formula  symmetry  functional  result
ordered K1.5Na0.5HfO3  C2/m  r2SCAN shifted to the HSE06 gap  long-wavelength refractive index 1.81; electronic dielectric constant 3.27; n(589 nm) 1.84; birefringence in the long-wavelength limit 0.038; optical birefringence at 589 nm 0.041; Abbe number (νd) 46
FeHP2O7  P21/c  r2SCAN+U  C46 6.4 GPa